Calculated properties

r²SCAN run on CoFeMnAl (Fm-3m), random alloy (remark: The cell didn't keep the structure that is given, since it was strained by 4%, so its values are those of a distorted form) finished: atomic volume = 12.3 A^3/atom
r²SCAN run on Ti0.7Mn2.3AlC (Pm-3m), random alloy finished: atomic volume = 12.9 A^3/atom
r²SCAN+rVV10 run on Bi2Ge0.75Mn0.25Te4 (No. 166), random solid solution finished: atomic volume = 32.3 A^3/atom
r²SCAN run on PdSe1−xSx (x = 0.25) (No. 84), random solid solution finished: atomic volume = 19.4 A^3/atom